Calculated properties

Crystal, Case, Method, Remark, Result
amorphous InGaZnO4 of low density (5.53 g/cm³), "O atom (bonded to 3 In; 2.77 Å from the defect) at an O vacancy holding one H (charge +1; as H on metal; the missing O was bonded to 3 In and 1 Ga; nearest metals Ga at 1.9 Å, In at 2.5 Å, In at 2.5 Å, In at 2.6 Å and Ga at 3.3 Å)", r2SCAN, "not checked against measurements; a learned potential made the glass; without the cell's charged background, about 0.2 eV higher per unit of positive charge; with the core hole its sign may differ", initial-state O 1s binding-energy shift (relative to its element's mean in the defect-free film) 0.05 eV; initial-state O 1s binding-energy shift (relative to the same atom without the defect) 0.30 eV
amorphous InGaZnO_x (In/Ga/Zn molar ratio 1/1/4), "O atom (bonded to 4 Zn; 3.19 Å from the defect) at an O vacancy (charge 0; the missing O was bonded to 4 Zn; nearest metals Zn at 1.5 Å, Zn at 1.8 Å, Zn at 1.9 Å, Zn at 2.8 Å and Zn at 3.3 Å)", r2SCAN, not checked against measurements; a learned potential made the glass; with the core hole its sign may differ, initial-state O 1s binding-energy shift (relative to its element's mean in the defect-free film) -0.15 eV; initial-state O 1s binding-energy shift (relative to the same atom without the defect) -0.11 eV
amorphous InGaZnO_x (In/Ga/Zn molar ratio 4/2/3), "O atom (bonded to 1 Ga and 2 Zn; to 1 Ga and 3 Zn without the defect; 3.33 Å from the defect) at an O vacancy (charge +2; the missing O was bonded to 1 In, 2 Ga and 1 Zn; nearest metals In at 2.2 Å, Ga at 2.2 Å, Ga at 2.4 Å, Zn at 3.1 Å and Ga at 3.2 Å)", r2SCAN, "not checked against measurements; a learned potential made the glass; the structure isn't a minimum in HSE06; without the cell's charged background, about 0.2 eV higher per unit of positive charge; with the core hole its sign may differ", initial-state O 1s binding-energy shift (relative to its element's mean in the defect-free film) -0.05 eV; initial-state O 1s binding-energy shift (relative to the same atom without the defect) -0.30 eV
amorphous ternary oxide containing indium and zinc in a mole ratio of 1 to 3, "O atom (bonded to 1 In and 3 Zn; 3.05 Å from the defect) (the higher in shift of 2 such) at an O vacancy (charge 0; the missing O was bonded to 1 In and 3 Zn; nearest metals Zn at 1.4 Å, Zn at 1.8 Å, In at 2.0 Å, Zn at 2.5 Å and Zn at 3.1 Å)", r2SCAN, not checked against measurements; a learned potential made the glass; the structure isn't a minimum in HSE06; with the core hole its sign may differ, initial-state O 1s binding-energy shift (relative to its element's mean in the defect-free film) 0.69 eV; initial-state O 1s binding-energy shift (relative to the same atom without the defect) 0.27 eV
amorphous InGaZnO_x (In/Ga/Zn molar ratio 3/1/2), "O atom (bonded to 3 In and 1 Zn; 3.68 Å from the defect) (the higher in shift of 2 such) at interstitial H (charge -1; as a hydroxyl; nearest metals Zn at 2.3 Å, In at 2.4 Å, In at 2.7 Å, In at 2.8 Å and In at 3.0 Å)", r2SCAN, "not checked against measurements; a learned potential made the glass; metals trap two of the electrons, and in HSE06 such forms are almost never as stable as charge +1; includes a lasting rearrangement of the glass; without the cell's charged background, about 0.2 eV higher per unit of positive charge; with the core hole its sign may differ", initial-state O 1s binding-energy shift (relative to its element's mean in the defect-free film) 0.61 eV; initial-state O 1s binding-energy shift (relative to the same atom without the defect) 0.27 eV
amorphous-phase Ga2O3, "O atom (neighbours Ga at 1.82 Å (which has 4 O), Ga at 1.88 Å (5 O), Ga at 1.97 Å (6 O)), pristine structure from quench run 2", r2SCAN, not checked against measurements; a learned potential made the glass, initial-state O 1s binding-energy shift (relative to its element's mean in the defect-free film) 0.14 eV
amorphous InGaZnO_x (In/Ga/Zn molar ratio 2/1/3), "O atom (bonded to 1 In, 1 Ga and 2 Zn; 3.04 Å from the defect) at an O vacancy (charge 0; the missing O was bonded to 1 In, 2 Ga and 1 Zn; nearest metals Ga at 1.5 Å, In at 1.9 Å, Zn at 2.0 Å, Ga at 2.4 Å and In at 3.2 Å)", r2SCAN, not checked against measurements; a learned potential made the glass; with the core hole its sign may differ, initial-state O 1s binding-energy shift (relative to its element's mean in the defect-free film) 0.35 eV; initial-state O 1s binding-energy shift (relative to the same atom without the defect) -0.28 eV
amorphous-phase In2O3, "O atom (bonded to 3 In; 3.86 Å from the defect) at interstitial H (charge +1; as a hydroxyl; nearest metals In at 2.7 Å, In at 2.7 Å, In at 2.8 Å, In at 3.1 Å and In at 3.3 Å)", r2SCAN, "not checked against measurements; a learned potential made the glass; includes a lasting rearrangement of the glass; without the cell's charged background, about 0.2 eV higher per unit of positive charge; with the core hole its sign may differ", initial-state O 1s binding-energy shift (relative to its element's mean in the defect-free film) -0.41 eV; initial-state O 1s binding-energy shift (relative to the same atom without the defect) 0.08 eV
amorphous InGaZnO_x (In/Ga/Zn molar ratio 5/1/6), "O atom (neighbours Zn at 1.94 Å (which has 4 O), Zn at 2.01 Å (5 O), Zn at 2.04 Å (4 O), In at 2.05 Å (4 O)), pristine structure from quench run 4", r2SCAN, not checked against measurements; a learned potential made the glass, initial-state O 1s binding-energy shift (relative to its element's mean in the defect-free film) 0.13 eV
amorphous ternary oxide containing indium and zinc in a mole ratio of 1 to 1, "O atom (bonded to 2 In and 2 Zn; 3.87 Å from the defect) at an O vacancy holding two H (charge +2; as one H on metal and a hydroxyl; the missing O was bonded to 2 In and 1 Zn; nearest metals Zn at 1.9 Å, In at 2.0 Å, In at 2.3 Å, In at 3.2 Å and In at 3.4 Å)", r2SCAN, "not checked against measurements; a learned potential made the glass; without the cell's charged background, about 0.2 eV higher per unit of positive charge; with the core hole its sign may differ", initial-state O 1s binding-energy shift (relative to its element's mean in the defect-free film) -0.53 eV; initial-state O 1s binding-energy shift (relative to the same atom without the defect) -0.07 eV
amorphous InGaZnO_x (In/Ga/Zn molar ratio 4/1/1), "O atom (bonded to 2 In and 1 Ga; 2.85 Å from the defect) at an O vacancy holding one H (charge +1; as H on metal; the missing O was bonded to 4 In; nearest metals In at 2.0 Å, In at 2.1 Å, In at 2.2 Å, In at 2.8 Å and In at 3.7 Å)", r2SCAN, "not checked against measurements; a learned potential made the glass; without the cell's charged background, about 0.2 eV higher per unit of positive charge; with the core hole its sign may differ", initial-state O 1s binding-energy shift (relative to its element's mean in the defect-free film) 0.18 eV; initial-state O 1s binding-energy shift (relative to the same atom without the defect) 0.41 eV